Computed values

At the hybrid DFT (HSE06) level, the cadmium gallium oxide CdGa<sub>4</sub>O<sub>7</sub> (C2/c) shows a calculated maximum gap around the Fermi energy of 3.785 eV and a calculated gap between the highest occupied and lowest unoccupied levels of 3.785 eV.
According to HSE06+D3(BJ), a 2D sheet of Sc<sub>2</sub>PTe<sub>2</sub> (R-3m) (thickness of 2 layers) (remark: doubtful) has an E<sub>vac</sub> − E<sub>F</sub> of 5.76 eV.
At the DFT (LDA) level, a (010)-oriented ScCa<sub>2</sub>SbO<sub>6</sub> surface (P2<sub>1</sub>/c) (5.6 Å thick) shows an ionization potential of 5.63 eV.
According to DFT-PBEsol, Ni substituting for Ge in beta-Ge3N4 (P63/m) (8.33% Ni) (remark: doubtful: the moment doesn't fit the electron count, so bands are partly filled on this k-mesh) has a net spin magnetization integrated over the cell of 2.522 μ_B and a max. atomic spin moment m<sub>s</sub> of 1.268 μ_B.